HSE06 hybrid DFT predicts that an O vacancy with added F near the interface of amorphous SiO2 on amorphous InGaZnO4 (model 2) (1.2 Å into the amorphous InGaZnO4 from interface 1) (remark: one site in one model; the defect moves or rebonds away from this site; a nearby site is lower; a lower state of another sort isn't counted; a lower structure may be missing; not checked against measurements) has an E_b(F) referenced to F interstitial 7.0 Å inside a-InGaZnO4, bound > 0, E_F = E_V of a-InGaZnO4 of 1.49 eV.